Hf3Co2Ni2Si5 (Pmm2, no. 25), neutral interstitial hydrogen, 24-atom cell | r²SCAN | max. displacement of host atoms 0.072 Å